rhombohedral MgPdF6 (R-3, No. 148), conduction-band electrons
functional: HSE06 + SOC
remark: The electrons are so heavy that they may hop rather than move in bands, which the calculation assumes
Seebeck coefficient at 300 K and a carrier concentration of 1e+18 cm⁻³: -784 μV K⁻¹
Seebeck coefficient at 300 K and a carrier concentration of 1e+19 cm⁻³: -586 μV K⁻¹
Seebeck coefficient at 300 K and a carrier concentration of 1e+20 cm⁻³: -388 μV K⁻¹
Seebeck coefficient at 300 K and a carrier concentration of 1e+21 cm⁻³: -194 μV K⁻¹

orthorhombic GeO (P212121, No. 19)
functional: DFT (r2SCAN)
refractive index for light polarized along the a axis: 2.368
refractive index nb (E ∥ b): 2.726
index of refraction for c-polarized light: 2.469
experiment: GeO (amorphous): refractive index 1.78

orthorhombic Al2VO5 (Cmcm, No. 63)
functional: r²SCAN+U
mean on-site interatomic force constant (IFC) for Al: 319 N/m
mean on-site interatomic force constant (IFC) for V: 461 N/m
mean on-site interatomic force constant (IFC) for O: 276 N/m

monoclinic NaSbF4 (P21/c, No. 14)
functional: r²SCAN and r²SCAN+rVV10
max. polar LO freq.: 577 1/cm

Mg3VO4 (Cmmm), at 600 K
functional: r²SCAN+U
κL ∥ a (within one 100 nm grain): 9.7 W/(m·K)
lattice contribution to the thermal conductivity along b within one grain of size 100 nm: 8.2 W/(m·K)
c-axis lattice thermal conductivity of a single 100 nm grain: 11 W/(m·K)

gamma-Ge3N4, T = 300 K
functional: DFT (r2SCAN)
size of cubic forces relative to harmonic forces in per cent for classical thermal motion: 11
percent of heat-carrying phonon scattering due to four-phonon processes: 2
percentage of lattice thermal conductivity from wave-like tunnelling: 2

monoclinic Sr2NdTaO6 (P21/c, No. 14)
functional: DFT (r2SCAN)
remark: without LO-TO splitting
highest phonon wavenumber at q = 0 (without LO–TO splitting): 780 1/cm

BaH2SiP4O14 (P-1)
functional: DFT (r2SCAN)
E_f: -2.42 eV atom⁻¹

tetragonal PbZrO4 (I41md, No. 109), T = 600 K
functional: DFT (r2SCAN)
κ_lat: 4.9 W/(m·K)
phonon thermal conductivity of the isotopically pure crystal: 4.9 W/(m·K)
polycrystalline lattice thermal conductivity (100 nm grain size): 3.9 W/(m·K)
thermal diffusivity of the lattice: 1.7 mm²/s
volumetric heat capacity at constant volume: 2.89 MJ/(m³ K)
heat-capacity-weighted mean anharmonic linewidth relative to frequency (%): 4.8

monoclinic CuGaSeS (Cc, No. 9)
functional: r²SCAN + SOC
remark: The undoped crystal's own electrons and holes change the coefficient by 10 μV/K or more up to 10¹⁸ per cm³ at 900 K, and the second set's often at heavier doping and lower temperature too. Those values hang on the gap, and on giving electrons and holes the same relaxation time. r2SCAN usually makes a gap too narrow. HSE06 gives these bands a gap of 1.72 eV
number density of carriers of each sign without doping at 600 K: 3e+15 cm⁻³
number density of carriers of each sign without doping at 900 K: 1.3e+17 cm⁻³

Sr2PtInO6 (P21/c)
functional: DFT (r2SCAN)
average Sr vibrational frequency ωav: 131 1/cm
average Pt vibrational frequency ωav: 198 1/cm
average In vibrational frequency ωav: 175 1/cm
average O vibrational frequency ωav: 381 1/cm

SrTiN2 (P4/nmm), holes
functional: HSE06 + SOC
Seebeck coefficient at 300 K and a carrier concentration of 1e+18 cm⁻³: 616 μV K⁻¹
Seebeck coefficient at 300 K and a carrier concentration of 1e+19 cm⁻³: 420 μV K⁻¹
Seebeck coefficient at 300 K and a carrier concentration of 1e+20 cm⁻³: 240 μV K⁻¹
Seebeck coefficient at 300 K and a carrier concentration of 1e+21 cm⁻³: 87 μV K⁻¹

γ-MnO(OH) (P21/c, No. 14), T = 300 K
functional: r²SCAN+U
phonon frequency below which 50% of the heat is carried for a grain size of 100 nm: 132 1/cm
phonon frequency below which 90% of the heat is carried for a grain size of 100 nm: 281 1/cm

tetragonal Cs7Cd3Br13 (I4/mcm, No. 140)
functional: r²SCAN+rVV10
upper limit of the phonon spectrum: 215 1/cm
highest LO phonon frequency at Γ: 215 1/cm
average phonon frequency ⟨ω⟩: 76 1/cm
equivalent Debye temperature for the first phonon frequency moment: 147 K
maximum phonon gap: 15 1/cm
zero-point energy: 14.2 meV per atom

tetragonal Ti3Pt4Bi2Sb2 (I-42m, No. 121), T = 600 K
functional: DFT (r2SCAN)
κL ∥ a (within one 100 nm grain): 2.7 W/(m·K)
lattice contribution to the thermal conductivity along b within one grain of size 100 nm: 2.7 W/(m·K)
c-axis lattice thermal conductivity of a single 100 nm grain: 2.4 W/(m·K)

monoclinic PrP5 (P21/m, No. 11)
functional: DFT (r2SCAN)
static dielectric constant κ: 13.5